PBEsol+D3(BJ)+SOC gives Be4I5Br3 (space group P1, triclinic) (at 1.5 GPa) a mean electron mass of 0.48 electron masses.

GGA-PBEsol predicts that cubic CeO2 (+2% biaxial strain in the (111) plane, other dimensions held) (remark: doubtful) has a mean electron mass of 3.45 electron masses.

RPBE gives InAl2GaPAs3 (space group Pm, monoclinic) (+1.5% biaxial strain in the (001) plane, other dimensions held) a mean electron mass of 0.09 electron masses.

r²SCAN gives Sc5InN6 (space group C2/m, monoclinic) a mean electron mass of 0.31 electron masses.

GGA-PBE predicts that anosovite-type Ta3N5 (-0.8% biaxial strain in the (001) plane) has a mean electron mass of 0.40 electron masses.

GLLB-SC gives Zn3S2Se (space group P3m1, trigonal) (+4.5% biaxial strain in the (0001) plane, other dimensions held) a mean electron mass of 0.16 electron masses.

PBE+D3(BJ) gives SnGeSi6O16 (space group C2, monoclinic) (+2% biaxial strain in the (010) plane) a mean electron mass of 0.81 electron masses.

rVV10 gives MnSbS3 (space group R-3, rhombohedral) (-0.8% biaxial strain in the (0001) plane) a mean electron mass of 0.83 electron masses.